Computed values

ClFeO₃Sr₂(100) surface in P4/nmm, tetragonal, 3.9 Å film / PBEsol (remark: not the ground state) / surface energy 0.69 J/m2
PtTe2 in P-3m1, (10-10) surface, 14.0 Å film / PBE (remark: doubtful: it includes the strain energy of another functional's geometry) / surface energy 0.48 J/m2
rock-salt BaSe(001) surface, 10.0 Å film / r2SCAN+D3(BJ) / surface energy 0.43 J/m2
Si2CGe in P3m1, (11-20) surface, 3.4 Å film / PET-OMat-S (machine-learned potential) / surface energy 0.41 J/m2
BaCuF₄(010) surface in Cmc2₁, orthorhombic, 14.3 Å film / PBEsol / surface energy 0.28 J/m2
rutile GeO2 in P42/mnm, (100) surface, 13.3 Å film / rigid-ion Morse (force field) / surface energy 2.10 J/m2
O₅Ta₂(010) surface in Cmmm, orthorhombic, 6.6 Å film / PET-OMat-S (machine-learned potential) / surface energy 0.65 J/m2
CuNaO₂(010) surface in C2/m, monoclinic, 8.3 Å film / WC (remark: doubtful: it includes the strain energy of another functional's geometry) / surface energy 1.70 J/m2
chalcopyrite AgInSe₂(110) surface in I4̄2d, tetragonal, 12.9 Å film / PBEsol / surface energy 0.33 J/m2
CdLiSn(112̄0) surface in P6₃/mmc, hexagonal, 4.8 Å film / PBEsol / surface energy 0.56 J/m2
AlV(110) surface in P4/mmm, tetragonal, 15.1 Å film / PET-MAD-S 1.6 (machine-learned potential) / surface energy 1.92 J/m2
Cu(110) surface, 5.0 Å film / WC (remark: doubtful: it includes the strain energy of another functional's geometry) / surface energy 1.91 J/m2; vs experimental value: Cu (Fm-3m): mean surface energy 1.72 J/m² (solid at melting point)
Hg₂S₂SeZn(112̄0) surface in P3m1, trigonal, 10.4 Å film / PBE+D3(BJ) (remark: doubtful: it includes the strain energy of another functional's geometry) / surface energy 0.31 J/m2
Mg₂SSe(112̄0) surface in R3m, rhombohedral, 6.1 Å film / LDA / surface energy 0.66 J/m2
As₂Fe₂LiZn(110) surface in Pmma, orthorhombic, 3.8 Å film / PBE (remark: doubtful: it includes the strain energy of another functional's geometry) / surface energy 1.10 J/m2
RbNiFeAs2 in I-4m2, (100) surface, 7.6 Å film / SevenNet-0 (machine-learned potential) / surface energy 0.68 J/m2
simple cubic Ge(111) surface, 4.6 Å film / WC / surface energy 0.79 J/m2; vs experimental value: Ge (Fd-3m): surface energy 1.06 J/m² ((111) face, specific surface energy of cleavage plane, near liquid nitrogen temperature)
PtNiCu2 in C2/m, (010) surface, 6.6 Å film / PET-OMat-S (machine-learned potential) / surface energy 1.97 J/m2
NiPd(101̄0) surface in P3̄m1, trigonal, 9.3 Å film / SevenNet-0 (machine-learned potential) / surface energy 1.14 J/m2
NiPtSi₂(100) surface in Pmn2₁, orthorhombic, 7.0 Å film / PET-OMAD-S (machine-learned potential) / surface energy 1.85 J/m2
AgTa(001) surface in P4/nmm, tetragonal, 6.0 Å film / WC (remark: doubtful: it includes the strain energy of another functional's geometry) / surface energy 4.25 J/m2
O₆SnSr₂Ti(100) surface in I4/m, tetragonal, 5.7 Å film / MACE-MPA-0 (machine-learned potential) / surface energy 0.88 J/m2
wurtzite AlP(101̄0) surface, 16.7 Å film / PBEsol / surface energy 0.87 J/m2
AlBN₂(112̄0) surface in P3m1, trigonal, 12.8 Å film / r²SCAN (remark: doubtful: it includes the strain energy of another functional's geometry) / surface energy 0.66 J/m2
GaAlNAs in P3m1, (11-20) surface, 5.3 Å film / PBEsol / surface energy 0.46 J/m2
stishovite (O₂Si) in P4₂/mnm, tetragonal, (001) facet, 4.0 Å film / PBE+D3(BJ) (remark: doubtful: it includes the strain energy of another functional's geometry) / surface energy 3.49 J/m2; vs experimental value: O2Si (amorphous): mean surface energy 0.259 J/m² (296 K, heat of solution)
CNTi₂(110) surface in P4/mmm, tetragonal, 6.4 Å film / PBE / surface energy 1.40 J/m2
B2 PtAl in Pm-3m, (110) surface, 4.3 Å film / SevenNet-l3i5 (machine-learned potential) / surface energy 0.95 J/m2
Pb₄PtRh(110) surface in Cmme, orthorhombic, 7.6 Å film / PBE / surface energy 0.57 J/m2
HfO₄Zr(100) surface in I4̄m2, tetragonal, 6.0 Å film / PBEsol / surface energy 1.06 J/m2
beta-Mn2V2O7 in C2/m, (010) surface, 8.5 Å film / LDA / surface energy 0.93 J/m2
Mo₂Nb₂W(0001) surface in R3̄m, rhombohedral, 4.6 Å film / PBE (remark: doubtful: it includes the strain energy of another functional's geometry) / surface energy 3.14 J/m2